{"compound": "(101̄0) In1 Sc2 Se1 surface", "space_group": "P6₃/mmc", "method": "r2SCAN meta-GGA", "remark": "on (10−10), with the saddle 0.08 eV below the gas", "r2SCAN activation energy for NH₃ dissociation from the gas phase [eV]": 0.00}
{"compound": "(101̄1) Al9 Co8 Ti13 surface", "space_group": "R3m", "method": "r2SCAN meta-GGA", "remark": "on the first side of (10−11), with the saddle 0.76 eV below the gas", "r2SCAN activation energy for NH₃ dissociation from the gas phase [eV]": 0.00}